DFT results

At the r²SCAN+rVV10 level, the band of the twist of SiH2 bonded to two Si (mixed with the motion of the slab's own bonds; one mode per cell) at the reacting site before the step SiH2* → Si* + H2(g) (bridging the two atoms of one dimer (Si and Si)) on otherwise bare Si(001)-2×1 (2.4 nm² cell) shows a portion of the band attributable to the stated motion of 80 %.